According to BEEF-vdW, Pt substituting for Ru in MgRu2Ge2 (P4/mbm) (1 in 12) (remark: doubtful: it includes the strain energy of another functional's geometry) has a substitutional energy of 0.0 eV. At the BLYP level, Ti substituting for La in hexagonal La2O3 (P-3m1) (1 in 18) shows a substitutional energy of 2.0 eV. According to hybrid DFT (HSE06), a substitutional Zr impurity at the Nb site (ZrNb) in NbMo₇ (R3̄m, No. 166) (site fraction 1/4) has a substitutional energy of 0.5 eV. According to DFT (PBEsol), a substitutional In impurity at the Si site (InSi) in LaPdGa₂Si (C2, No. 5) (site fraction 1/5) has a substitutional energy of 0.6 eV. According to vdW-DF2, a substitutional O impurity at the N site (ON) (4-fold site) in Li₃H₃N₂ (Pm, No. 6) (site fraction 1/8) (remark: doubtful: it includes the strain energy of another functional's geometry) has a substitutional energy of -0.1 eV. According to r2SCAN+rVV10, a substitutional Sb impurity at the Ni site (SbNi) in HfNi₂Si₂ (I4/mmm, No. 139) (site fraction 1/10) has a substitutional energy of 4.3 eV. At the r2SCAN+D4 level, a substitutional N impurity at the S site (NS) (next to 4 Cd) in MgCd₄S₂Se₃ (Cm, No. 8) (site fraction 1/6) shows a substitutional energy of 4.2 eV. At the DFT (r2SCAN) level, a substitutional Ga impurity at the Ni site (GaNi) (next to 8 Al, 5 Ni and 1 Ru) in RuCo₂Ni₃Al₆ (Pmm2, No. 25) (site fraction 1/6) shows a substitutional energy of 1.6 eV. At the DFT (LDA) level, a substitutional Mo impurity at the Pd site (MoPd) in L12 Pd₃Sn (Pm3̄m, No. 221) (site fraction 1/24) (remark: doubtful: it includes the strain energy of another functional's geometry) shows a substitutional energy of 2.2 eV. At the hybrid DFT (HSE06) level, Se substituting for I in a sheet of RhClI2 (1 in 16) shows a substitutional energy of 0.7 eV. At the DFT (LDA) level, P substituting for Sb in V6GeSb (Pm-3) (1 in 4) (remark: doubtful: it includes the strain energy of another functional's geometry) shows a substitutional energy of -2.0 eV. According to BEEF-vdW, a substitutional Fe impurity at the vanadium site (Fe_{V}) in Li₃VOF₅ (P1, No. 1) (site fraction 1/4) (remark: doubtful: it includes the strain energy of another functional's geometry) has a substitutional energy of 4.5 eV.